Calculated properties

DFT (r2SCAN) predicts that YWFe6Co5 in Imm2 has a logarithmic derivative of the magnetic moment with respect to volume of 0.66 and a B of 159 GPa. DFT (r2SCAN) predicts that Ba3LaIn4 in P4/mmm has a logarithmic derivative of the magnetic moment with respect to volume of 5.15 and a B of 28.2 GPa.